Simulation summary

Formula, Case, Method, Remark, Result
bare (111) face of copper, "reaction HfCl4 → HfCl3* + Cl* at a full inhibitor layer of phenol (bound by phenol → C6H5O* + ½ H2; 4.7 per nm²), less one molecule per cell,, A = 1.48 nm², P = 10 Pa", transition-state theory on optB88-vdW//r2SCAN+rVV10, "not checked against measurements; from a constrained structure, not a true saddle; the inhibitors move aside, over an unknown barrier; the product can fall back, so it assumes a further step that takes 1 s; with estimated vibrations", "log10 of the net turnover frequency in s⁻¹ at 150 °C, neglecting competing reactions -13.2; log10 of the net turnover frequency in s⁻¹ at 250 °C, neglecting competing reactions -13.0; log10 of the net turnover frequency in s⁻¹ at 350 °C, neglecting competing reactions -12.8"
bare (110) face of tungsten, "reaction Zr(NMe2)4 → C8H23N4Zr* + H* (by C-H scission; Zr(NMe2)4 = tetrakis(dimethylamido)zirconium) at a full inhibitor layer of butanethiol (bound by BuSH → C4H9S* + ½ H2; 6.1 per nm²), A = 1.48 nm², P = 10 Pa", transition-state theory on r2SCAN+rVV10, "not checked against measurements; from a constrained structure, not a true saddle; the final products' energy is unknown; with estimated vibrations", "log10 of the net turnover frequency in s⁻¹ at 150 °C, neglecting competing reactions -82.7; log10 of the net turnover frequency in s⁻¹ at 250 °C, neglecting competing reactions -68.2; log10 of the net turnover frequency in s⁻¹ at 350 °C, neglecting competing reactions -58.4"
amorphous Al2O3 with 7.2 F per nm², "reaction F* + Hf(NEtMe)4 → NEtMe* + HfF(NEtMe)3 (Hf(NEtMe)4 = tetrakis(ethylmethylamido)hafnium), 2.22 nm² cell, gas at 10 Pa", transition-state theory on HSE06-D3(BJ)//r2SCAN+rVV10, r2SCAN+rVV10 missed its lab check on sticking probabilities; a lower path may exist; includes a rearrangement of the surface; one patch of a glass that a learned potential made; the saddle may be that of another motion; the slab has a lower form; with estimated vibrations, "log10 of the net turnover frequency in s⁻¹ at 150 °C, neglecting competing reactions -18.0; log10 of the net turnover frequency in s⁻¹ at 250 °C, neglecting competing reactions -12.1; log10 of the net turnover frequency in s⁻¹ at 350 °C, neglecting competing reactions -8.1; log10 of the net turnover frequency in s⁻¹ at 450 °C, neglecting competing reactions -6.2"
clean a-HfO₂ surface, "reaction MoO2Cl2 → MoO2Cl* + Cl* at a full inhibitor layer of aniline (bound by aniline → C6H6N* + H*; 1.7 per nm²), less one molecule per cell,, A = 1.19 nm², P = 10 Pa", transition-state theory on rev-vdW-DF2//r2SCAN+rVV10, not checked against measurements; an upper limit; one patch of a glass that a learned potential made; the reference layer relaxed to a lower form; with estimated vibrations, "log10 of the net turnover frequency in s⁻¹ at 250 °C, neglecting competing reactions 4.2; log10 of the net turnover frequency in s⁻¹ at 400 °C, neglecting competing reactions 3.9; log10 of the net turnover frequency in s⁻¹ at 550 °C, neglecting competing reactions 1.1"
bare (0001) face of cobalt, "reaction HfCpCl3 → Hf(C5H5)Cl2* + Cl* (HfCpCl3 = trichloro(cyclopentadienyl)hafnium), A = 0.84 nm², P = 10 Pa", transition-state theory on rev-vdW-DF2//r2SCAN+rVV10, "this method missed its lab check on sticking probabilities; the product can fall back, so it assumes a further step that takes 1 s", "log10 of the net turnover frequency in s⁻¹ at 150 °C, neglecting competing reactions 2.6; log10 of the net turnover frequency in s⁻¹ at 250 °C, neglecting competing reactions 2.1; log10 of the net turnover frequency in s⁻¹ at 350 °C, neglecting competing reactions 0.8; log10 of the net turnover frequency in s⁻¹ at 450 °C, neglecting competing reactions -1.2"
"amorphous MoO₃ surface bearing 4.1 OH groups per square nanometer, a model of the native oxide on Mo metal", "reaction Ru(PhEt)(Et-chd) → C16H21Ru* + H* (by C-H scission; Ru(PhEt)(Et-chd) = (1-ethyl-1,4-cyclohexadiene)(ethylbenzene)ruthenium), A = 1.46 nm², P = 10 Pa", transition-state theory on r2SCAN+rVV10, "this method missed its lab check on sticking probabilities; a by-product's leaving isn't counted; a lower path may exist; an upper limit; from a constrained structure, not a true saddle; its electronic state is in doubt; one patch of a glass that a learned potential made; other bonds change too; the product can fall back, so it assumes a further step that takes 1 s; with estimated vibrations", "log10 of the net turnover frequency in s⁻¹ at 150 °C, neglecting competing reactions -6.7; log10 of the net turnover frequency in s⁻¹ at 250 °C, neglecting competing reactions -3.5; log10 of the net turnover frequency in s⁻¹ at 350 °C, neglecting competing reactions -2.9; log10 of the net turnover frequency in s⁻¹ at 450 °C, neglecting competing reactions -2.9"
amorphous SiO2 with 4.1 OH per nm², "reaction O-H* + GaMe3 → O-GaMe2* + CH4 (GaMe3 = trimethylgallium) at a full inhibitor layer of (dimethylamino)trimethylsilane (bound by SiMe3(NMe2) + H* → SiC3H9* + C2H7N; 2.8 per nm²), 1.45 nm² cell, gas at 10 Pa", transition-state theory on ωB97M-V//r2SCAN+rVV10, not checked against measurements; one patch of a glass that a learned potential made; the slab has a lower form; with estimated vibrations, "log10 of the net turnover frequency in s⁻¹ at 150 °C, neglecting competing reactions -15.1; log10 of the net turnover frequency in s⁻¹ at 250 °C, neglecting competing reactions -12.8; log10 of the net turnover frequency in s⁻¹ at 350 °C, neglecting competing reactions -11.2"
"model Ru native oxide: disordered RuO₂ overlayer on Ru(0001), 3.8 OH per nm²", "reaction Ru(chd)(CO)3 → Ru(chd)(CO)2* + CO* (Ru(chd)(CO)3 = tricarbonyl(1,3-cyclohexadiene)ruthenium), A = 1.57 nm², P = 10 Pa", transition-state theory on optB88-vdW//r2SCAN+rVV10, "r2SCAN+rVV10 missed its lab check on sticking probabilities; a lower, reacted state exists; its electronic state is in doubt; one patch of a glass that a learned potential made; the product can fall back, so it assumes a further step that takes 1 s; with estimated vibrations", "log10 of the net turnover frequency in s⁻¹ at 150 °C, neglecting competing reactions -6.1; log10 of the net turnover frequency in s⁻¹ at 250 °C, neglecting competing reactions -8.0; log10 of the net turnover frequency in s⁻¹ at 350 °C, neglecting competing reactions -9.3; log10 of the net turnover frequency in s⁻¹ at 450 °C, neglecting competing reactions -10.2"
bare Ru(0001), "reaction Hf(MeCp)2Me2 → C14H19Hf* + H* (by C-H scission; Hf(MeCp)2Me2 = dimethylbis(methylcyclopentadienyl)hafnium) at a full inhibitor layer of aniline (bound by aniline → C6H6N* + ½ H2; 1.9 per nm²), less one molecule per cell,, 1.57 nm² cell, gas at 10 Pa", transition-state theory on optB88-vdW//r2SCAN+rVV10, not checked against measurements; assumes that the H is carried off; with estimated vibrations, "log10 of the net turnover frequency in s⁻¹ at 150 °C, neglecting competing reactions 4.1; log10 of the net turnover frequency in s⁻¹ at 250 °C, neglecting competing reactions 4.1; log10 of the net turnover frequency in s⁻¹ at 350 °C, neglecting competing reactions 4.0"
"TiN(111), with a full layer of O in the places of the next N, and H on one O in three, carrying the product of O-H* + CoCp2 → O-Co(C5H5)* + CpH", "reaction Co(C5H5)* + H2 → CoH* + CpH, A = 0.93 nm², P = 10 Pa", transition-state theory on rev-vdW-DF2//r2SCAN+rVV10, not checked against measurements; the precursor's own reaction is doubtful; the reference surface isn't in its lowest form, "log10 of the net turnover frequency in s⁻¹ at 150 °C, neglecting competing reactions -14.1; log10 of the net turnover frequency in s⁻¹ at 250 °C, neglecting competing reactions -12.6; log10 of the net turnover frequency in s⁻¹ at 350 °C, neglecting competing reactions -9.5; log10 of the net turnover frequency in s⁻¹ at 450 °C, neglecting competing reactions -7.3"
(0001)-oriented β-Si₃N₄ surface exposing 6.0 Si-H sites/nm² and 6.0 NH sites/nm², "reaction N-H* + RuCp2 → N-Ru(C5H5)* + CpH (RuCp2 = bis(cyclopentadienyl)ruthenium), A = 1.50 nm², P = 10 Pa", transition-state theory on ωB97M-V//r2SCAN+rVV10, r2SCAN+rVV10 missed its lab check on sticking probabilities; other bonds change too; with estimated vibrations, "log10 of the net turnover frequency in s⁻¹ at 150 °C, neglecting competing reactions -34.1; log10 of the net turnover frequency in s⁻¹ at 250 °C, neglecting competing reactions -27.4; log10 of the net turnover frequency in s⁻¹ at 350 °C, neglecting competing reactions -22.9; log10 of the net turnover frequency in s⁻¹ at 450 °C, neglecting competing reactions -19.6"
"native oxide of Co metal (wurtzite CoO(0001) model, 5.7 bridging OH groups per nm²)", "reaction Ru(tmm)(CO)3 → C7H5O3Ru* + H* (by C-H scission; Ru(tmm)(CO)3 = tricarbonyl(trimethylenemethane)ruthenium) at a full inhibitor layer of butanethiol (bound by BuSH + OH* → C4H9S* + H2O; 5.7 per nm²), A = 1.40 nm², P = 10 Pa", transition-state theory on rev-vdW-DF2//r2SCAN+rVV10, "not checked against measurements; a structure isn't fully relaxed; from a constrained structure, not a true saddle; the final products' energy is unknown; this method nearly closes the oxide's gap; with estimated vibrations", "log10 of the net turnover frequency in s⁻¹ at 150 °C, neglecting competing reactions -75.0; log10 of the net turnover frequency in s⁻¹ at 250 °C, neglecting competing reactions -60.8; log10 of the net turnover frequency in s⁻¹ at 350 °C, neglecting competing reactions -51.1"